{"compound": "decomposition of adsorbed RuCl2(CO)3 to adsorbed RuCl2(CO)2 and adsorbed CO on Ru(0001) with 7.9 preadsorbed O atoms per nm²", "system": "supercell area of 1.02 nm²", "method": "rev-vdW-DF2", "Ru-C distance in the transition state (breaking bond) [Å]": 3.25, "magnitude of the transition state's imaginary frequency (rigid slab) [cm-1]": 61, "net Bader charge on the adsorbate in the transition state [e]": -0.73, "zero-point correction to the forward barrier [eV]": -0.01}